1. Mo₂S₃–3C-SiC(001) interface: r2SCAN with HSE06 band edges (remark: this method failed its lab check) Φ_Bn -0.08 eV, Φ_Bp 2.30 eV
2. film of AgAlSe₂(103) on AgInSe₂(103): HSE (remark: not checked against measurements) valence band offset ΔE_v (positive if lower in the substrate) -0.36 eV, conduction band offset ΔE_c (positive if lower in the substrate) 1.06 eV
3. Pd(001) on La2O3(0001) (A-type sesquioxide structure): r2SCAN+rVV10 with HSE06 band edges Φ_Bn 2.67 eV
4. Fd-3m MgRh2O4(111) on P-3m1 HfS2(0001): r2SCAN+rVV10 work of separation 1.10 J/m^2, smallest cross-interface atomic separation 2.32 angstrom, interface dipole -1.17 eV
5. 1L-α-In₂Se₃ (tetrahedral In down)/1T-TaSe₂ interface: r2SCAN+rVV10 with HSE06 band edges (remark: this method failed a lab check: a barrier's change between two contacts, against spectra) Φ_Bn 0.79 eV, Φ_Bp 0.748 eV
6. MoIr₃–Si(110) interface: r²SCAN interface energy 0.60 J/m^2
7. film of BaWO₄(101) on BaZnO₂(10-10): r2SCAN+rVV10 with HSE06 band edges valence band offset ΔE_v (positive if lower in the substrate) -2.11 eV, conduction band offset ΔE_c (positive if lower in the substrate) 0.12 eV
8. Cmcm InPO4(011) on Fm-3m LiBr(100): r2SCAN+rVV10 with HSE06 band edges valence band offset ΔE_v (positive if lower in the substrate) -1.45 eV, conduction band offset ΔE_c (positive if lower in the substrate) -3.06 eV